amorphous oxide of In and Ga in the atomic ratio 2:1, O atom (bonded to 2 In and 1 Ga; 2.53 Å from the defect) at an O vacancy with one H 2.6 Å away (charge -1; as H on metal; the missing O was bonded to 3 In and 1 Ga; the metals nearest to the vacant site are In at 1.7 Å, Ga at 2.2 Å, In at 2.2 Å, Ga at 2.5 Å and Ga at 3.5 Å) by DFT-r2SCAN (remark: not checked against measurements; a learned potential made the glass; metals trap two of the electrons, and in HSE06 such forms are almost never as stable as charge +1; without the cell's charged background, about 0.2 eV higher per unit of positive charge; with the core hole its sign may differ) -> initial-state O 1s binding-energy shift (relative to its element's mean in the defect-free film) 0.04 eV, initial-state O 1s binding-energy shift (relative to the same atom without the defect) 0.62 eV